Computed values

PET-OMat-S (machine-learned potential) predicts that ordered Sr<sub>0.5</sub>Ca<sub>0.5</sub>RhIn<sub>4</sub> [Pmm2] (remark: without LO-TO splitting) has a highest optical phonon frequency at Γ of 236 cm⁻¹.

LDA gives FeHg<sub>2</sub>Al<sub>3</sub>Ga<sub>3</sub> [P-62m] a magnetic moment per atom of 0.03 Bohr magnetons per atom.

r2SCAN gives Sn<sub>4</sub>PbTe<sub>5</sub> [I4/m] (remark: doubtful: it includes the strain energy of another functional's geometry) a formation enthalpy of -0.30 eV atom⁻¹.

r2SCAN gives ordered In<sub>0.75</sub>Al<sub>0.25</sub>Sb [P2/m] a volume of 27.1 Å³/atom.

AM05 predicts that La<sub>4</sub>Zn<sub>2</sub>Al [R-3m] has a N(E) within ~0.2 eV of E<sub>F</sub> of 1.091 states/eV per atom.

MEAM (force field) predicts that Mn<sub>2</sub>Fe<sub>3</sub>Ni<sub>2</sub> [I4mm] (-3% (110) biaxial strain, out-of-plane dimension fixed) has an E<sub>strain</sub> of 24.89 meV/atom and a mean in-plane normal stress in the tension-positive convention of -12.23 GPa.

r2SCAN gives SnSiO3 [R3m] a volume of 10.2 Å³/atom.

LDA gives Co<sub>3</sub>Ni [I4/mmm] a N(E) within ~0.2 eV of E<sub>F</sub> of 1.079 states/eV per atom, a near-E<sub>F</sub> spin polarization of -66.06 % and a maximum site-projected spin moment of 1.598 Bohr magnetons.

PBEsol predicts that IrCo<sub>2</sub>CuGa<sub>4</sub> [R-3m] has a bulk modulus of 189 GPa.

LDA predicts that Co2Pt2PdNi [P4mm] has a N(E) within ~0.2 eV of E<sub>F</sub> of 1.172 states/eV per atom, a near-E<sub>F</sub> spin polarization of -53.25 % and a maximum site-projected spin moment of 1.855 Bohr magnetons.

HSE12 predicts that TiNi<sub>5</sub>Cu<sub>2</sub> [I4/mmm] (+1.6% equibiaxial strain in (001)) has a volume of 11.3 Å³/atom.

vdW-DF3-opt1 predicts that Cs2NaAsF6 [Fm-3m] has a modulus of rigidity (Hill average) of 22.80 GPa, a modulus of elasticity (Hill average) of 57.97 GPa, a second-order elastic constant C<sub>11</sub> of 71.92 GPa, a second-order elastic constant C<sub>12</sub> of 27.49 GPa and a second-order elastic constant C<sub>44</sub> of 23.19 GPa.

rMS-RPBEl gives GaAl<sub>5</sub>SbAs<sub>5</sub> [Pmm2] a volume of 24.4 Å³/atom.

PBEsol gives RbVBr6 [F-43m] a strong-absorption onset (α = 10 μm⁻¹) of 0.724 eV, a reflectivity R(λ = 589 nm) of 5.800 %, a refractive index at 589 nm of 1.605, a k at 589 nm of 0.172, a refractive index at 193 nm of 1.786 and a k at 193 nm of 0.128.

r2SCAN gives Nb<sub>4</sub>Pb<sub>3</sub> [I4/mmm] a N(E) within ~0.2 eV of E<sub>F</sub> of 0.657 states/eV per atom.

TPSS gives Hf2ZrW3N6 [P-62m] a volume of 11.1 Å³/atom.